Computed values

Si2CSn in Pmm2 by optB88-vdW -> electronic DOS in a window of about ±0.2 eV centered on the Fermi energy 0.267 states/eV per atom, average band velocity magnitude at E_F 8.051 10⁵ m/s
CuSe in Fm-3m, #225 by r2SCAN+D3(BJ) -> electronic DOS in a window of about ±0.2 eV centered on the Fermi energy 0.495 states/eV per atom, average band velocity magnitude at E_F 8.521 10⁵ m/s
YCu2Er in Fm-3m, on the lattice of YCu2In by r2SCAN -> electronic DOS in a window of about ±0.2 eV centered on the Fermi energy 0.694 states/eV per atom, average band velocity magnitude at E_F 3.901 10⁵ m/s, spin polarisation near the Fermi level -26.92 %, polycrystalline shear modulus in the Voigt-Reuss-Hill approximation 47.39 GPa, Young's modulus (Voigt–Reuss–Hill average) 125.8 GPa, stiffness matrix element C11 170.0 GPa
auricupride (AuCu₃) by PBEsol -> electronic DOS in a window of about ±0.2 eV centered on the Fermi energy 0.255 states/eV per atom, polycrystalline shear modulus in the Voigt-Reuss-Hill approximation 56.11 GPa, Young's modulus (Voigt–Reuss–Hill average) 151.7 GPa, stiffness matrix element C11 214.7 GPa, stiffness matrix element C12 149.0 GPa, stiffness matrix element C44 80.36 GPa [experiment: C11 = 187 GPa (L1_2, single crystal, 298 K), C12 = 135 GPa (L1_2, single crystal, 298 K), C44 = 66.3 GPa (single crystal); AuCu3 (fcc, Fm-3m): Young's modulus = 114.74 GPa (polycrystal)]